compound	case	functional	remark	average bond length for the stretching mode [Å]
α-cristobalite SiO₂(101) with a single-silanol density of 4.9 nm⁻²	band of the O-H stretch of weakly hydrogen-bonded OH bonded to Si (the lower in wavenumber of 2 such; one mode per cell) at the reacting site after the step O-MoOCl3* + H2O → O-MoOCl2(OH)* + HCl (earlier: MoOCl4 binds at O-H and loses Cl as HCl), cell area 1.6 nm²	GGA-PBEsol	the product may have lower forms	0.985